DFT results

When a Si dangling bond backed by two C and one N near the nitrided SiO2/4H-SiC(11-20) interface (0.6 Å into the 4H-SiC from interface 1, total charge 0, reaction: Si-F + H2O → Si-OH + HF) is calculated with r2SCAN + transition-state theory with a kT/h prefactor (remark: one path at one site in one model; an end point may not be fully relaxed; not checked against measurements), the log10 of the ZPE-corrected reverse rate constant in s⁻¹ at 125 °C is 8.8 and the log10 of the ZPE-corrected reverse rate constant in s⁻¹ at 400 °C is 10.7. When a Si dangling bond (backed by three Si) near the interface of SiO2 on Si0.75Ge0.25(001) strained to Si (0.8 Å into the Si0.75Ge0.25 from interface 2, total charge 0, reaction: Si• + NH3 → Si-NH2 + H) is calculated with HISS + transition-state theory with a kT/h prefactor (remark: one path at one site in one model; the bonds that change differ from those named; the released atom ends up bonded, not free; the products have a lower arrangement; not checked against measurements), the log10 of the ZPE-corrected reverse rate constant in s⁻¹ at 125 °C is 2.3 and the log10 of the ZPE-corrected reverse rate constant in s⁻¹ at 400 °C is 6.9. When a trivalent silicon defect bonded to three oxygen atoms near the SiO2/Si(001) interface in model 4 (3.3 Å into the amorphous SiO2 from interface 1, total charge 0, reaction: Si• + H2 → Si-H + H) is calculated with HSE06 + transition-state theory with a kT/h prefactor (remark: one path at one site in one model; the products have a lower arrangement; this method missed its lab check), the log10 of the ZPE-corrected reverse rate constant in s⁻¹ at 125 °C is 10.4 and the log10 of the ZPE-corrected reverse rate constant in s⁻¹ at 400 °C is 11.7. We ran HISS + transition-state theory with a kT/h prefactor on near-interface oxygen vacancy in a-SiO2/a-InGaZnO4, structural model 2 (0.5 Å into the amorphous SiO2 from interface 2, total charge +2, reaction: H in the O vacancy + H on a nearby anion → the vacancy + H2) (remark: one path at one site in one model; not checked against measurements) and found that its log10 of the ZPE-corrected reverse rate constant in s⁻¹ at 125 °C is 5.1 and its log10 of the ZPE-corrected reverse rate constant in s⁻¹ at 400 °C is 8.5.